{"formula": "clean m-HfO2(-111)", "case": "etch step *HfF + HF(g) → *HfF-F + H (on 1 O) (HF splitting its H-F bond; once the site has reacted with 1 HF), simulation cell with a 1.31 nm² cross-section parallel to the surface", "xc": "r2SCAN+rVV10", "remark": "the saddle covers only a later part of the step", "Hf-F distance at the transition state (a bond that the reaction forms) [Å]": 2.70, "F-H distance at the transition state (a bond that the reaction breaks) [Å]": 1.91, "lower bound on the transition state's imaginary frequency [cm-1]": 85}
{"formula": "the reaction AlH3Cl* → AlH2Cl* + H* on Mo(110)", "xc": "harmonic transition-state theory on r2SCAN+rVV10//rev-vdW-DF2", "remark": "the same calculation in rev-vdW-DF2 missed its lab check on barriers; a bond is so stretched that an adsorbate may be little more than its pieces; the program warned about an electronic state; the barrier may be too low, as DFT didn't follow the whole path", "log10 of the forward rate constant in s⁻¹ (200 °C)": 8.4, "log10 of the forward rate constant in s⁻¹ (300 °C)": 9.2, "log10 of the forward rate constant in s⁻¹ (400 °C)": 9.8}
{"formula": "self-trapped holes (a peroxide at charge +2) in amorphous In2O3", "case": "on atoms within a few Å of an O site at the top of the valence band, originally bonded to In at 2.14 Å, In at 2.21 Å, In at 2.31 Å, In at 2.31 Å", "xc": "HISS", "remark": "a learned potential made the glass; not checked against measurements, and a related check on crystals missed; a single hole may be bound too weakly; one site in one model", "effective correlation energy U [eV]": -0.35}
{"formula": "bilayer of MoSSe (S-Mo-Se from the bottom) on MoSSe (Se-Mo-S from the bottom) midway between AbA BcB and AbA CaC stacking", "case": "atomic planes listed from the bottom, A/B/C for anions and a/b/c for cations", "xc": "rev-vdW-DF2", "remark": "not checked against measurements; sensitive to the choice of valence shells", "energy relative to AbA BcB stacking [meV per unit cell]": 17.74, "interlayer spacing between the facing atomic planes [Å]": 3.094}
{"formula": "a shorted capacitor of polar (Pca21) HfO2 (001) between Si-ended NiSi2(001) electrodes", "case": "8 cation planes thick, fluorite-type NiSi2 strained to fit the film, abrupt single-domain model, polarization counted from cubic fluorite, planes counted from the interface that the polarization points away from", "xc": "r2SCAN+rVV10", "remark": "not checked against measurements; the electrode is strained by up to 6.7%; an electrode reconstructed", "mean cation Bader charge in cation plane 7 [e]": 2.65, "mean cation Bader charge in cation plane 8 [e]": 2.32}
{"formula": "Hf0.5Zr0.5O2 (Pca2₁) doped with Ce at 6.25% of the cation sublattice", "case": "(001)-oriented film, ε = +3% (biaxial), one Hf15Zr15Ce2O64 special quasirandom structure, monodomain, x1 along the long cell axis, x3 along P referenced to fluorite", "xc": "r2SCAN", "remark": "not checked against measurements", "piezoelectric constant d33,f of a clamped film (along its normal) [pm/V]": -9.48}
{"formula": "wurtzite GaN", "case": "nitrogen monovacancy next to a gallium monovacancy, charge -1, spin 1/2, about C1 symmetry, nucleus: N with 4 Ga at 1.95 to 1.96 Å, 2.98 Å from the atom with the most spin", "xc": "HSE06", "principal ¹⁴N hyperfine value (smallest in size) [MHz]": 2.72, "principal ¹⁴N hyperfine value (middle in size) [MHz]": 2.72, "principal ¹⁴N hyperfine value (largest in size) [MHz]": 8.97, "core-polarization part of the isotropic ¹⁴N hyperfine coupling [MHz]": -1.96}
{"formula": "elementary step SiF* + H* → HF* + Si* on NiSi(111) with mixed Ni/Si termination", "xc": "harmonic transition-state theory on rev-vdW-DF2", "remark": "this method missed its lab check on barriers", "log10 of the forward rate constant in s⁻¹ (200 °C, per site at unit coverages)": -9.3, "log10 of the forward rate constant in s⁻¹ (300 °C, per site at unit coverages)": -5.4, "log10 of the forward rate constant in s⁻¹ (400 °C, per site at unit coverages)": -2.7, "log10 of the backward rate constant in s⁻¹ (300 °C, per site at unit coverages)": 8.5}
{"formula": "gaseous SiCl3(OtBu)⁻", "case": "doublet, anion of: (tert-butoxy)trichlorosilane", "xc": "ωB97X-D3(BJ)", "zero-point energy [eV]": 3.563}
{"formula": "the reaction WO2F* → WO2* + F* on Si-terminated tetragonal WSi2(112)", "xc": "harmonic transition-state theory on RPBE//rev-vdW-DF2", "log10 of the forward rate constant in s⁻¹ (200 °C)": 5.3, "log10 of the forward rate constant in s⁻¹ (300 °C)": 6.5, "log10 of the forward rate constant in s⁻¹ (400 °C)": 7.4}
{"formula": "polar Pca2_1 Hf0.5Zr0.5O2(001) slab between the Hf faces of two HfN(111) electrodes shorted together", "case": "8 cation layers, ordered alloy, rock-salt HfN strained to match the film, abrupt interfaces, single domain, polarization referenced to cubic fluorite", "xc": "LDA on r2SCAN+rVV10 geometries", "remark": "the same calculation in r2SCAN+rVV10 missed its lab check; the electrode is strained by up to 5.3%; includes any change in the interface's bonding", "change in the electron barrier on polarization switching (pointing away from the electrode minus toward it) [eV]": 0.26}
{"formula": "gas-phase reaction LaCp2(NCO) → LaCp2 + NCO", "xc": "PBE0-D3(BJ)", "La-N distance to the leaving ligand in the reactant [Å]": 2.331, "total Wiberg-Mayer bond order to the leaving ligand": 0.73, "relaxed force constant of the bond that breaks [N/m]": 162, "Bader charge on the leaving ligand in the reactant [e]": -0.79, "electronic dissociation energy to unrelaxed fragments [kJ/mol]": 514}
{"formula": "gaseous Ru(MeCp)⁻", "case": "triplet, anion of: (methylcyclopentadienyl)ruthenium", "xc": "r2SCAN-D4//ωB97X-D3(BJ)", "remark": "the singlet is spin-contaminated, so the true gap is probably about twice this; a ground state's spin is unsure", "electronic energy of the singlet relative to the triplet [eV]": 0.23}
{"formula": "RuAl", "sg": "Pm-3m", "case": "antiphase boundary on (110), with a shift of 1/2[1-11], after sliding sideways from the ideal structure, under 3% tensile strain along the plane's normal, counting the work against that constant stress", "xc": "r2SCAN", "remark": "rough", "expansion normal to the fault [Å]": 0.21}
{"formula": "surface reaction SiH2I* → SiH2* + I* on the Ni-terminated δ-Ni2Si(100) surface (axes b < a < c)", "xc": "harmonic transition-state theory on r2SCAN+rVV10//rev-vdW-DF2", "remark": "the same calculation in rev-vdW-DF2 missed its lab check on barriers", "log10 of the backward rate constant in s⁻¹ (300 °C, per site at unit coverages)": 6.3}
{"formula": "hexafluoroacetylacetone (enol) adsorbed on dried amorphous SiO2, with strained, exposed Si and 1.4 free OH per nm²", "case": "molecular adsorbate, areal density 0.69 nm⁻²", "xc": "rev-vdW-DF2//r2SCAN+rVV10", "remark": "the same calculation in r2SCAN+rVV10 missed its lab check; one small patch, and a learned potential made the glass; the surface is metastable, as it has a lower form; at best metastable, as a reacted form is lower in r2SCAN+rVV10", "adsorption energy (negative if bound) [eV]": -0.74}
{"formula": "the Σ3 (22-1)/(001)[1-10] asymmetric tilt grain boundary in fcc Cu", "xc": "RPBE", "remark": "the same calculation in r2SCAN missed its lab check", "grain boundary energy [J/m²]": 0.516}
{"formula": "TiO2 in the rutile structure with Lu on 2 of the Ti sites and 1 O site left vacant in 12 formula units", "case": "minimum-energy configuration among those sampled, fully optimized, Pm symmetry, axes as in undistorted rutile, ordered a ≤ b", "xc": "r2SCAN+rVV10", "remark": "not checked against measurements; the rutile cell can't hold a distortion that may lower it; undoped rutile TiO2 comes out much too soft; includes local shifts around the defects", "mean polar displacement of Ti along a [Å]": 0.040, "mean polar displacement of Ti along b [Å]": 0.040, "mean polar displacement of Ti along c [Å]": 0.017}
{"formula": "second transition state in the aqueous cleavage of the Ge-Ge bond of GeH(GeH3)2-GeH3 (a cluster model of germanium) by water", "case": "3 further explicit waters, in pure water, direct path with no adduct; at this point: H transfer", "xc": "ωB97M-V/SMD//B3LYP-D4", "intrinsic atomic orbital charge on the central Ge [e]": 0.53, "intrinsic atomic orbital charge on the leaving Ge [e]": -0.36}
{"formula": "hydroxylated α-Al2O3 (0001) facet with bridge-bonded OH at a surface concentration of 15.3/nm²", "case": "N atom (bonded to 2 C and Zr; accepting an H bond from O; one of 3 alike) of intact adsorbed Zr(NMe2)4, coverage 0.73 × 10¹⁴ cm⁻²", "xc": "r2SCAN ΔSCF on r2SCAN+rVV10 geometries", "remark": "its lab check passed, but had no case like this", "core-level N 1s binding energy (from the vacuum level of the adsorbate-free surface, calibrated to one measured line) [eV]": 401.93}
{"formula": "Ca-doped m-ZrO2 (P21/c), 3.12 cat% Ca, with 1.56% compensating O vacancies", "case": "+2% biaxial strain relative to the polar phase's (001) plane, lowest-energy orientation for this phase, one Zr31CaO63 SQS cell", "xc": "r2SCAN", "remark": "not checked against measurements", "shortest edge of the pseudocubic cell [Å]": 5.177, "middle edge of the pseudocubic cell [Å]": 5.177, "longest edge of the pseudocubic cell [Å]": 5.394}
{"formula": "iPrOH adsorbed on bare Co(0001)", "case": "molecular adsorbate, areal density 1.19 nm⁻²", "xc": "rev-vdW-DF2", "shortest bond from adsorbate O to surface Co [Å]": 2.16}
{"formula": "N vacancy near the heterointerface of Al0.25Ga0.75N grown pseudomorphically on GaN(0001)", "case": "6.0 Å inside Al0.25Ga0.75N, measured from interface 1 with the Ga-polar (0001) face of GaN, bonded to 1 Al and 3 Ga", "xc": "r2SCAN", "remark": "one site in one model; a metastable level in HSE06; the same calculation in HSE06 missed its lab check", "transition level above valence band of GaN (+3/+2) [eV]": 0.16, "transition level above valence band of GaN (+2/+1) [eV]": 0.00}
{"formula": "clean amorphous InGaZnO4", "case": "surface O atom (bonded to Ga, and to Si of the adsorbate; 0.2 Å below the adsorbate-free surface's top heavy atom) beside reacted SiH3(NiPr2) (split into C6H16NSi (on Ga and O) and H (on Zn)), coverage 0.86 × 10¹⁴ cm⁻²", "xc": "r2SCAN ΔSCF on r2SCAN+rVV10 geometries", "remark": "its lab check passed, but had no case like this; one small patch, and a learned potential made the glass; other products may be lower", "core-level O 1s binding energy (from the vacuum level of the adsorbate-free surface, calibrated to one measured line) [eV]": 537.20, "core-level O 1s binding-energy shift (relative to the substrate's own line) [eV]": 1.16, "initial-state part of the O 1s shift (relative to the substrate's own line) [eV]": 0.21, "final-state (screening) part of the O 1s shift (relative to the substrate's own line) [eV]": 0.95}